Simulation summary

| formula | case | theory | remark | result |
|---|---|---|---|---|
| Si(CH3)2(N(CH3)2) adsorbed on W(110) | - | RPBE//rev-vdW-DF2 | the same calculation in rev-vdW-DF2 missed its lab check | formation energy (against CH4(g), NH3(g), SiH4(g) and H2(g)) 2.05 eV |
| H interstitial in amorphous InGaZnO4 | mean over sites, E_F = E_CBM, vs. ½H2 | HISS | a learned potential made the glass; not checked against measurements; some of its traps are shallow in r2SCAN, and may ionise in a larger cell | formation energy (charge -1) 0.45 eV |
| Co/Si-terminated CoSi2(110) with adsorbed CN | - | RPBE//rev-vdW-DF2 | the same calculation in rev-vdW-DF2 missed its lab check | formation energy (against CH4(g), NH3(g) and H2(g)) 2.98 eV |
| CNC(CH3)NC adsorbed on Rh(111) with an O precoverage of 9.9 nm⁻² | supercell area of 1.01 nm² | RPBE//rev-vdW-DF2 | the same calculation in rev-vdW-DF2 missed its lab check on clean surfaces; the layer rearranges into a higher form than its reference, and a lower one may exist; the search may have missed a lower arrangement of the layer | formation energy (against CH4(g), NH3(g) and H2(g)) 8.27 eV; change in adsorption energy from the clean surface (positive if weaker) 1.98 eV |